PBEsol run on Ag3Pd5(110) slab (Fmmm), 11.4 Å thick film finished: E_vac − E_F = 5.14 eV
PBEsol run on PSe2Y3, (10-10)-oriented film, around 14 Å thick, {211} surface in the parent cubic setting, substitutional In on the outermost Y sites finished: E_vac − E_F = 4.18 eV
HSE06 run on AlCoCu2(010) slab (C2/m), 5.4 Å thick film finished: E_vac − E_F = 4.05 eV
PBEsol run on Ca8Mg2Rh, (001)-oriented film, around 13 Å in thickness, indices relative to the ordered structure's axes, outermost Ca exchanged for Sr finished: E_vac − E_F = 2.74 eV